First-principles data

- Mo(110) surface with a 1/2 ML (2×1) oxygen overlayer in threefold sites, surface Mo atom (bonded to O, H and 10 Mo; 1.2 Å below the adsorbate-free surface's top heavy atom; one of 2 alike) beside adsorbed atomic H, coverage 0.89 per nm²: r2SCAN on r2SCAN+rVV10 geometries Q_Bader of Mo (ground state) 0.47 e, Bader charge on Mo in the core-hole state, including the charge of the hole 0.02 e